Simulation summary

Compound	System	Method	Remark	Result
1L-MoS2	one impact of a neutral 25 eV H atom, incident along the normal, on a line that passes 1.44 Å from S at the top and 1.89 Å from S at the top, slab at 0 K	r2SCAN molecular dynamics	the error in the total energy is over a tenth of the energy lost; one trajectory, not a mean	final kinetic energy E_k of the atoms left behind after a 76 fs simulation 0.01 eV; final potential energy gain after 76 fs 0.02 eV; heat carried away to the surrounding material via damping during the entire 76 fs simulation 0.00 eV
pristine molybdenum (110) surface	one impact of a neutral 25 eV H atom, incident along the normal, aimed at a point 0.1 Å from the highest Mo atom, on a line that passes 0.10 Å from Mo at the top and 1.47 Å from Mo 2.1 Å below the top, slab at 0 K	r2SCAN molecular dynamics	one trajectory, not a mean; leaves out the loss to the electrons, which may be larger	final kinetic energy E_k of the atoms left behind after a 70 fs simulation 0.35 eV; final potential energy gain after 70 fs 0.61 eV; heat carried away to the surrounding material via damping during the entire 70 fs simulation 0.01 eV
pristine tungsten (100) surface	one impact of a neutral 8 eV He atom, incident along the normal, on a line that passes 1.21 Å from W at the top and 1.58 Å from W at the top, slab at 0 K	r2SCAN molecular dynamics	one trajectory, not a mean	final kinetic energy E_k of the atoms left behind after a 111 fs simulation 0.24 eV; final potential energy gain after 111 fs 0.64 eV; heat carried away to the surrounding material via damping during the entire 111 fs simulation 0.07 eV
pristine platinum (111) surface	one impact of a neutral 6.8 eV Xe atom, incident at 30° from the normal, on a line that passes 1.75 Å from Pt at the top and 1.50 Å from Pt at the top, slab at 0 K	r2SCAN molecular dynamics	one trajectory, not a mean	final kinetic energy E_k of the atoms left behind after a 420 fs simulation 1.37 eV; final potential energy gain after 420 fs 1.54 eV; heat carried away to the surrounding material via damping during the entire 420 fs simulation 0.99 eV
bare monoclinic HfO2(-111)	one impact of a neutral 5 eV Cl atom, incident along the normal, aimed at a point 0.1 Å from the highest Hf atom, on a line that passes 1.69 Å from O at the top and 0.10 Å from Hf 0.9 Å below the top, slab at 0 K	r2SCAN molecular dynamics	one trajectory, not a mean	final kinetic energy E_k of the atoms left behind after a 184 fs simulation 1.54 eV; final potential energy gain after 184 fs 2.07 eV; heat carried away to the surrounding material via damping during the entire 184 fs simulation 0.15 eV
(0001) plane of graphite	one impact of a neutral 56 eV Ar atom, incident along the normal, aimed at a point 0.1 Å from the highest C atom, on a line that passes 0.10 Å from C at the top and 1.36 Å from C at the top, slab at 0 K	r2SCAN molecular dynamics	the total energy wasn't well conserved; the whole top sheet rose, which only so small a cell allows; one trajectory, not a mean	final kinetic energy E_k of the atoms left behind after a 416 fs simulation 15.53 eV; final potential energy gain after 416 fs 15.79 eV; heat carried away to the surrounding material via damping during the entire 416 fs simulation 19.99 eV
amorphous SiO2 with a free OH surface concentration of 1.4 × 10¹⁴ cm⁻²	one impact of a neutral 25 eV Ar atom, incident along the normal, aimed at a point 0.1 Å from the highest Si atom, on a line that passes 1.28 Å from O at the top and 1.96 Å from H 0.1 Å above the top, slab at 0 K	r2SCAN molecular dynamics	one trajectory, not a mean; a learned potential made the glass	final kinetic energy E_k of the atoms left behind after a 163 fs simulation 8.19 eV; final potential energy gain after 163 fs 11.87 eV; heat carried away to the surrounding material via damping during the entire 163 fs simulation 1.80 eV
clean (100) surface of Si0.5Ge0.5 with a p(2×2) arrangement of buckled dimers	one impact of a neutral 25 eV Ar atom, incident along the normal, on a line that passes 0.80 Å from Ge at the top and 1.81 Å from Ge 1.5 Å below the top, slab at 0 K	r2SCAN molecular dynamics	one trajectory, not a mean	final kinetic energy E_k of the atoms left behind after a 247 fs simulation 7.24 eV; final potential energy gain after 247 fs 11.36 eV; heat carried away to the surrounding material via damping during the entire 247 fs simulation 1.77 eV
Si(100)-(2×1), with one F on each dimer atom	one impact of a neutral 25 eV Ar atom, incident along the normal, aimed at a point 0.1 Å from the highest Si atom, on a line that passes 0.59 Å from F 1.5 Å above the top and 0.10 Å from Si at the top, slab at 0 K	r2SCAN molecular dynamics	one trajectory, not a mean	final kinetic energy E_k of the atoms left behind after a 451 fs simulation 5.82 eV; final potential energy gain after 451 fs 9.57 eV; heat carried away to the surrounding material via damping during the entire 451 fs simulation 9.04 eV